| crystal | symmetry | case | method | remark | result |
|---|---|---|---|---|---|
| L12 NiPt3 | Pm-3m, cubic | - | phonons alone in PBEsol, with the spins held in order, at 300 K | - | phonon-limited electrical resistivity at 300 K 10.77 μΩ·cm; phonon-limited electron MFP at 300 K 5.4 nm |
| Ca3Fe2Zr2SiO12 | I41/acd | - | r²SCAN | - | modulus of rigidity 64 GPa; elastic modulus (E) 165 GPa |
| YHg | Pm-3m, cubic | - | r²SCAN | - | magnetization M 0.00 Bohr magnetons per atom |
| Y4RuIn3 | P4/mmm | - | r²SCAN | the magnetic order is undecided | maximum on-site magnetic moment 0.12 Bohr magnetons; spontaneous magnetization 0.02 T; absolute DOS spin polarization at EF 6 %; FM stabilisation energy against the most favourable competing order 4 meV per magnetic atom |
| keatite (SiO2) | P4_32_12, tetragonal | - | r²SCAN | - | magnetization M 0.00 Bohr magnetons per atom |
| Ca4SiN4 | P21/c | (11-2) surface | r²SCAN | - | specific surface energy 1.06 J/m2 |
| pyrochlore Y2Hf2O7 | - | - | BSE on r2SCAN | - | O K-edge linear dichroism 0.00 Mb; energy of the first O K-edge peak below the conduction band minimum (BSE) 1.1 eV |
| Cs2ZnSnTe4 | I-42m, tetragonal | temperature: 300, grain: 20, mass of: Cs, mass: 300.0 | Boltzmann equation in the hybrid HSE06, with Cs's mass set to 300 | - | coherence fraction κC/κL at 300 K (HSE06 phonon BTE, one element's mass changed) 7.59 %; relative contribution of four-phonon processes to the scattering of heat-carrying modes at 300 K, from the HSE06 Boltzmann transport equation with the atomic mass of one element modified 17.3 %; median mean free path for heat conduction at 300 K from the phonon Boltzmann equation with HSE06 and a modified mass for one element 6.3 nm; κ_lat(300 K) along the a axis from the BTE with HSE06 force constants and mass substitution on one element 0.32 W/m·K; κL along b at 300 K (BTE, HSE06, one element's mass modified) 0.32 W/m·K; c-axis κL at 300 K (HSE06, phonon BTE, one element's mass modified) 1.33 W/m·K |
| U2OsC2 | I4/mmm | - | r²SCAN | - | modulus of rigidity 60 GPa; elastic modulus (E) 163 GPa |
| KCu3Te3 | P21/m | - | HSE06 | - | average volume per atom 28.8 Å^3/atom |
| Hf3SnO8 | P2, monoclinic | - | r²SCAN | - | r2SCAN phonon thermal conductivity κph in the direction of best heat conduction at 300 K 13.13 W/m·K |
| MgCd4S5 | I-4, tetragonal | - | r2SCAN+rVV10 | - | computed band gap 1.98 eV |
| MgZrN2 | I4_1/amd, tetragonal | - | a model fitted to full electron-phonon transport (PBEsol, on bands fitted to HSE06's) | - | peak directionally averaged thermoelectric power factor for electrons, predicted by a model fit to full matrix elements 12 μW/(cm K²) |
| Mg2CdO3 | I4/mmm | - | r2SCAN+rVV10 | - | modulus of rigidity 88 GPa; elastic modulus (E) 222 GPa |
| Hf3O | R-3c, rhombohedral | (11-20) facet | GGA-PBEsol | - | specific surface energy 2.12 J/m2 |
| Na2Pb(BO3)2 | R-3 | - | AMSET (on r2SCAN's bands) | - | electron mobility in the photodiode 19.1 cm²/(V s); photodiode hole mobility μh 1.0 cm²/(V s) |